Computed values

At the r2SCAN level, Y3Ru2Pt in P4/mmm shows a principal EFG component Vzz at the Ru site of 0.98 ×10²¹ V/m², an electric field gradient asymmetry η at the ruthenium nucleus of 0.00, a magnitude of e²qQ/h at the Ru site of 10.9 MHz and a highest Ru NQR frequency of 3.27 MHz. According to r2SCAN+rVV10, C23H28NO3P in P1 has a principal EFG component Vzz at the P site of -6.58 ×10²¹ V/m², an electric field gradient asymmetry η at the phosphorus nucleus of 0.23, a principal EFG component Vzz at the N site of -10.5 ×10²¹ V/m², an electric field gradient asymmetry η at the nitrogen nucleus of 0.24, a magnitude of e²qQ/h at the N site of 5.18 MHz and a highest N NQR frequency of 4.20 MHz.